Calculated properties

Compound & Symmetry & System & Functional & Remark & Result \\
\hline
LiSr5GdMg5O12 & P21/m, No. 11 & - & HSEsol & - & density 5.03 g/cm³; energy above competing phases 87 meV/atom \\
titanium tin oxide (Ti2SnO6) & Imma, No. 74 & - & r2SCAN+U & - & magnetic moment 0.00 μB/atom \\
lanthanum cadmium arsenide (La2CdAs4) & Cm, No. 8 & - & r2SCAN meta-GGA & - & density 6.38 g/cm³; cohesive energy 3.99 eV/atom; states at Fermi level 0.108 per eV per atom \\
RbTaTeO6 & P4122, No. 91 & - & r2SCAN meta-GGA & - & formation energy -2.15 eV/atom \\
intermetallic Ta5Re2Pd & P4/mmm, No. 123 & - & r2SCAN meta-GGA & - & shear modulus 106 GPa; Young's modulus 278 GPa \\
scandium palladium germanide (Sc5PdGe2) & Cmcm, No. 63 & N(i) defect & revTPSS & in a cell of 16 atoms & binding energy of one added N atom 3.47 eV; volume that one added N atom takes up -4.8 Å³ \\
zirconium lead carbide (Zr6Pb3C4) & P-6m2, No. 187 & - & r2SCAN meta-GGA & - & shear modulus 75 GPa; Young's modulus 184 GPa \\
Bi2Th2O7 & Fd-3m & - & r2SCAN meta-GGA & - & density 9.53 g/cm³; energy above competing phases 165 meV/atom; cohesive energy 5.98 eV/atom \\